Calculated properties

rSCAN gives HfZnAl2 (I4/mmm) a N(E) within ~0.2 eV of E_F of 0.601 states/eV per atom and a Fermi velocity averaged over the Fermi surface of 5.367 10⁵ m/s.
HSE06 predicts that CoPdNi4 (F-43m) has a N(E) within ~0.2 eV of E_F of 0.443 states/eV per atom, an electron spin polarization in an energy window around E_F of -41.31 % and a largest local spin magnetic moment μ_spin of 2.136 μ_B.
r2SCAN+SOC predicts that VO (R-3m) has a N(E) within ~0.2 eV of E_F of 0.671 states/eV per atom and a Fermi velocity averaged over the Fermi surface of 4.719 10⁵ m/s.
LDA gives HfZrS2Te2 (P-3m1) (+1% biaxial strain in the (0001) plane) a N(E) within ~0.2 eV of E_F of 0.316 states/eV per atom, a strain energy of 1.188 meV atom⁻¹ and a mean in-plane stress σ_∥ (positive = tensile) of 1.069 GPa.
GGA-PBEsol gives Sc2SbSe (P4/mmm) a N(E) within ~0.2 eV of E_F of 0.454 states/eV per atom, a Fermi velocity averaged over the Fermi surface of 5.523 10⁵ m/s, a polycrystalline shear modulus in the Voigt-Reuss-Hill approximation of 45.08 GPa, a Young's modulus E in the Hill approximation of 113.5 GPa, an elastic modulus C11 of 133.0 GPa and an elastic modulus C12 of 78.84 GPa.
MS-PBEl gives Ta2Pd (I4/mcm) a N(E) within ~0.2 eV of E_F of 0.910 states/eV per atom.
GGA-PBEsol gives Sr2LaNi (P4mm) (same cell size and shape as Ca2LaNi) a N(E) within ~0.2 eV of E_F of 0.884 states/eV per atom, a Fermi velocity averaged over the Fermi surface of 2.551 10⁵ m/s, an orientationally averaged unscreened plasma frequency of 2.533 eV, an in-plane Drude plasma frequency of 2.707 eV, a ħω_p,c of 2.143 eV and a directionally averaged resistivity–mean free path product of 21.57 10⁻¹⁶ Ω m².
vdW-DF3-opt1 gives Y2PdSn3 (Cm) (same cell size and shape as Ca2PdSn3) (remark: doubtful: a control may not isolate what it is meant to, or may not be quite as described) a N(E) within ~0.2 eV of E_F of 0.508 states/eV per atom.